Crystal	Space group	System	Theory	Remark	Result	measured
ScTiN	P-6m2, no. 187	-	PBEsol	without LO-TO splitting	maximum zone-center phonon frequency (no LO-TO splitting) 621 cm-1	-
Na2CaHfTe4	P2/m	at 4 GPa	PET-MAD-S 1.6 (machine-learned potential)	without LO-TO splitting	maximum zone-center phonon frequency (no LO-TO splitting) 236 cm-1	-
Y<sub>4</sub>AsP<sub>2</sub>Se	P2/m, no. 10	under biaxial strain of +1.5% in the (001) plane	rVV10	-	calculated energy band gap 0.0 eV	-
Co2B	I4/mcm	+0.8% biaxial strain in the (001) plane	r²SCAN	-	net magnetization 0.9 μB/atom	unstrained Co2B (Al2Cu type, I4/mcm): saturation moment per atom = 0.507 μB (bulk magnetic measurements)
Ta8Pd	I4/mmm	at 3 GPa	PBEsol	-	average volume per atom 17 Å³ per atom	-
zinc-blende ZnSe	F-43m	+2.25% shear strain between [110] and [001]	GLLB-SC	-	calculated minimum direct band gap 2.191 eV	unstrained ZnSe (F-43m): band gap = 2.7 eV (bulk)
Ge5Si2C	P3m1	-	HSE06	-	softest optical mode frequency at q = 0 (negative if unstable) 63.31 cm-1	-
AuNO<sub>2</sub>F<sub>6</sub>	P2/m, no. 10	under an applied pressure of 2 GPa	SevenNet-0+D3(BJ) (machine-learned potential)	without LO-TO splitting	maximum zone-center phonon frequency (no LO-TO splitting) 2437 cm-1	-
Zr<sub>6</sub>PtAg	Pm-3, no. 200	-	HSE06	-	calculated energy band gap 0.0 eV	-
CdRh<sub>2</sub>In	Fm-3m, no. 225	-	rMS-RPBEl	-	electronic density of states near the Fermi level (within about 0.4 eV) 0.386 states/eV per atom	-
Ba2Sr2Mg4Si3Ge	I4mm	-	PET-OMat-S (machine-learned potential)	-	incompressibility 36 GPa	-
Si3Ge	C2/m	-	HISS	-	average volume per atom 20 Å³ per atom	-